Formula	Case	Functional	Remark	Solute-induced increase in specific grain boundary resistance [fΩ m²]	Specific resistance [fΩ m²]	Average reflection probability R [%]	Landauer G/A [×10¹⁵ S/m²]
substitutional Sn on the Cu sublattice at the (211) twin boundary of θ-CuAl2	2.71 solute atoms/nm²	LAK + Landauer transport	the same calculation in r2SCAN missed its lab check on pure metals' clean boundaries; may include another fault beside the boundary; a lower, rearranged form isn't counted; may not be converged	0.157	1.10	50.7	0.4592
Mg-decorated Σ9 (221)[1-10] symmetric tilt grain boundary in fcc Ir	occupying Ir lattice sites, 4.51 solutes per nm²	PBEsol with spin–orbit coupling + Landauer transport	the same calculation in r2SCAN missed its lab check on pure metals' clean boundaries; may not be converged	0.299	0.971	64.5	0.6646
Cu on the Si site at the (011) twin boundary in MnP-type NiSi	1.51 solute atoms/nm²	LAK + Landauer transport	the same calculation in r2SCAN missed its lab check on pure metals' clean boundaries; the solute hardly binds there; the solute's site lies off the boundary plane; may not be converged	0.21	2.10	54.0	0.2574
W on the Al site at the Σ5 (310)[001] symmetric tilt grain boundary of L1_2 Al3Sc	1.89 solute atoms/nm²	LAK + Landauer transport	the same calculation in r2SCAN missed its lab check on pure metals' clean boundaries; may not be converged	-0.020	1.78	50.7	0.2843
Sn-decorated Σ17 [001](530) symmetric tilt GB of bcc-Mo	occupying Mo lattice sites, 1.15 solutes per nm²	r2SCAN + Landauer transport	this method missed its lab check on pure metals' clean boundaries; may not be converged	0.053	0.914	52.2	0.5717
C at the Σ = 5 (310)[001] symmetric tilt grain boundary in bcc W	interstitial, 6.3 solute atoms/nm²	LAK + Landauer transport	the same calculation in r2SCAN missed its lab check on pure metals' clean boundaries; the solute changed the boundary's structure; may not be converged	1.12	2.40	64.8	0.2695
Ni-decorated Σ9 (114)[1-10] symmetric tilt grain boundary in fcc Rh	occupying Rh lattice sites, 3.26 solutes per nm²	PBEsol + Landauer transport	the same calculation in r2SCAN missed its lab check on pure metals' clean boundaries; what a magnetic solute adds depends strongly on the functional; the functionals differ on the solute's moment; may not be converged; its magnetic state is unsure	0.003	0.422	49.8	1.182
Ti at the Σ11 (332)[1-10] symmetric tilt grain boundary in fcc Cu	substituting for Cu, 0.83 solute atoms per nm²	r2SCAN + Landauer transport	this method missed its lab check on pure metals' clean boundaries; may not be converged	0.102	0.284	24.2	0.8503
(21-31) twin boundary in hcp ruthenium containing fluorine impurities	occupying Ru lattice sites, 1.07 solutes per nm²	PBEsol + Landauer transport	the same calculation in r2SCAN missed its lab check on pure metals' clean boundaries; may not be converged	0.070	0.837	55.8	0.6671